Q: What does GGA-PBEsol give for the neutral Sc vacancy (VSc) (next to 6 Ga and 1 Ge) in Sc4Ga3Ge (Pmm2, #25) (32-atom simulation cell)?
A: The density of states within about 0.4 eV of the Fermi energy is 0.748 states/eV per atom.

Q: What does HISS give for Ti6NbMoC4 (R3m, #160)?
A: The density of states within about 0.4 eV of the Fermi energy is 0.473 states/eV per atom.

Task: estimate the r²SCAN result for Ta on the Nb site (TaNb) in Zr5NbCN5 (P4/mmm, #123) (1/4 substitution).
Answer: density of states within about 0.4 eV of the Fermi energy 0.278 states/eV per atom

Q: What does TPSS give for B2 NiAl (Pm-3m, #221)?
A: The density of states within about 0.4 eV of the Fermi energy is 0.436 states/eV per atom.

Q: What does r²SCAN give for Mo on the Nb site (MoNb) in Nb2CuC (P63/mmc, #194) (1/16 substitution)?
A: The density of states within about 0.4 eV of the Fermi energy is 0.609 states/eV per atom.

Q: What does r²SCAN give for a neutral O interstitial (O_{i}) in Sc10Ga3Bi3 (P-62m, #189) (32-atom simulation cell)?
A: The density of states within about 0.4 eV of the Fermi energy is 0.653 states/eV per atom.

Task: estimate the HSE result for a neutral Al-on-Ge antisite in La3RhAl3Ge2 (P31m) (27-atom cell).
Answer: density of states within about 0.4 eV of the Fermi energy 0.299 states/eV per atom

Task: estimate the OFR2 result for V2ZnN (R-3m, #166).
Answer: density of states within about 0.4 eV of the Fermi energy 0.702 states/eV per atom

Task: estimate the GGA-PBEsol result for CaScCu2Ge2 (P-3m1).
Answer: density of states within about 0.4 eV of the Fermi energy 0.365 states/eV per atom, G_VRH 52.22 GPa, aggregate Young's modulus Y (VRH) 128.5 GPa, C11 195.8 GPa, C12 49.31 GPa and C13 40.92 GPa

Q: What does SOGGA11 give for the neutral Se vacancy (VSe) (site 2 of 2) in Sc4GeTeSe2 (P2/m, #10) (32-atom simulation cell)?
A: The density of states within about 0.4 eV of the Fermi energy is 0.476 states/eV per atom.

Task: estimate the GGA-PBEsol result for Li on the Mg site (LiMg) in MgHfZn2 (Fm-3m, #225) (1/8 substitution).
Answer: density of states within about 0.4 eV of the Fermi energy 0.313 states/eV per atom

Q: What does OFR2 give for Fe substituting for Co (next to 9 Co and 3 Ru) in Ru2Co5Ni3 (P3m1) (20% Fe)?
A: The density of states within about 0.4 eV of the Fermi energy is 1.180 states/eV per atom, the spin polarisation near the Fermi level is -31.13 % and the largest local spin magnetic moment μ_spin is 1.782 μ_B.

Q: What does GGA-PBEsol give for Mo4Al3 (I4/mmm, #139)?
A: The density of states within about 0.4 eV of the Fermi energy is 0.541 states/eV per atom.

Task: estimate the GGA-PBEsol result for a neutral Cs vacancy in CsMnAs (P4/nmm) (24-atom cell) (remark: doubtful: this method may have relaxed the cell to another structure than the given one).
Answer: density of states within about 0.4 eV of the Fermi energy 0.595 states/eV per atom

Task: estimate the GGA-PBEsol result for Cr substituting for Au in delta-AuSn (P63/mmc) (1 in 16) (remark: doubtful).
Answer: density of states within about 0.4 eV of the Fermi energy 0.365 states/eV per atom and total spin magnetic moment of the cell 4.054 μ_B

Task: estimate the r²SCAN result for Ge on the Sb site (GeSb) in AuSnSb (P213, #198) (1/8 substitution).
Answer: density of states within about 0.4 eV of the Fermi energy 0.381 states/eV per atom

Q: What does r2SCAN+rVV10 give for Ti6Zn5CoN2 (Cm, #8) (small pair separation)?
A: The density of states within about 0.4 eV of the Fermi energy is 0.676 states/eV per atom and the pair interaction energy (negative = attractive) is -0.256 eV.

Q: What does r²SCAN give for the neutral Ga vacancy (VGa) (12-fold site) in CaPdGa11 (P-1, #2) (26-atom simulation cell)?
A: The density of states within about 0.4 eV of the Fermi energy is 0.334 states/eV per atom.

Task: estimate the GGA-PBEsol result for Nb6WC2N5 (P1, #1).
Answer: density of states within about 0.4 eV of the Fermi energy 0.302 states/eV per atom

Task: estimate the mBEEF result for HfZr3CN2 (C2).
Answer: density of states within about 0.4 eV of the Fermi energy 0.489 states/eV per atom

Task: estimate the HSE result for Sc3Pd2Ni (P4/mmm, #123).
Answer: density of states within about 0.4 eV of the Fermi energy 0.518 states/eV per atom

Task: estimate the HSE result for Fe on the Ir site (FeIr) in Ca2RuIrSn4 (Amm2, #38) (1/4 substitution).
Answer: density of states within about 0.4 eV of the Fermi energy 0.357 states/eV per atom, spin polarisation near the Fermi level -2.01 %, total spin magnetic moment of the cell 2.804 μ_B and largest local spin magnetic moment μ_spin 3.010 μ_B

Task: estimate the SG4 result for Pd5SnSe (P4/mmm, #123).
Answer: density of states within about 0.4 eV of the Fermi energy 0.584 states/eV per atom

Q: What does r²SCAN give for Lu on the Au site (LuAu) in tetra-auricupride (AuCu) (1/16 substitution)?
A: The density of states within about 0.4 eV of the Fermi energy is 0.294 states/eV per atom.

Task: estimate the HSE result for Ru on the Nb site (RuNb) in Nb4O5 (P42/nmc, #137) (1/16 substitution).
Answer: density of states within about 0.4 eV of the Fermi energy 0.141 states/eV per atom

Task: estimate the SOGGA result for La2FeCoSn2N2 (P-4m2, #115).
Answer: density of states within about 0.4 eV of the Fermi energy 0.628 states/eV per atom, spin polarisation near the Fermi level -40.64 % and largest local spin magnetic moment μ_spin 2.188 μ_B

Q: What does TM give for a neutral Ti vacancy in ZrTiMoPd (F-43m) (32-atom cell)?
A: The density of states within about 0.4 eV of the Fermi energy is 0.718 states/eV per atom.

Q: What does GGA-PBEsol give for a neutral Mg-on-Al antisite in MgGa2Al2 (I4/mmm) (45-atom cell) (remark: doubtful)?
A: The density of states within about 0.4 eV of the Fermi energy is 0.288 states/eV per atom.

Q: What does HSE give for MoCo3Si4 (R3, #146)?
A: The density of states within about 0.4 eV of the Fermi energy is 0.345 states/eV per atom.

Task: estimate the r²SCAN result for B on the C site (BC) in Zr8C3N4O (R-3m, #166) (1/6 substitution).
Answer: density of states within about 0.4 eV of the Fermi energy 0.256 states/eV per atom

Task: estimate the GGA-PBEsol result for SrScSb (I4/mmm, #139).
Answer: density of states within about 0.4 eV of the Fermi energy 1.130 states/eV per atom

Q: What does WC give for Zr on the Ta site (ZrTa) in TiTaSn4 (I4/mcm, #140) (1/4 substitution)?
A: The density of states within about 0.4 eV of the Fermi energy is 0.724 states/eV per atom.